Computed values

| compound | symmetry | case | method | result |
|---|---|---|---|---|
| Cu22OTe16 | Cm | wavelength: 633, thickness: 10 | DFT-r2SCAN | plasma energy (minimum over polarisation directions) 1.67 eV; principal plasma energy ratio ħω_p,mid/ħω_p,max 0.94; reflectivity at 633 nm 25 %; −ε_1/ε_2 at 633 nm 0.00; lightness in CIE L*a*b* colour space 55; redness (a*) 5 |
| β1-AlCu3 | - | - | DFT-r2SCAN | plasma energy (minimum over polarisation directions) 9.29 eV; principal plasma energy ratio ħω_p,mid/ħω_p,max 1; flat-surface absorptance averaged over the solar spectrum 18 %; daylight transmittance at a film thickness of 200 nm 0.00 %; −ε_1/ε_2 at 555 nm 6.41; reflectivity at 555 nm 90 % |